Computed values

Task: estimate the PBEsol result for P21/c ZrO2 with 6.25% of the cations replaced by Zn and 6.25% by Mo (no applied stress, one SQS realization with cell contents Zr28Zn2Mo2O64) (remark: not checked against measurements).
Answer: energy relative to the polar orthorhombic Pca2_1 phase -44.5 meV per formula unit